formula  symmetry  case  method  formation energy [eV]
Ca3Sc8ThO16  P21  neutral O vacancy, O-rich  r2SCAN  6.66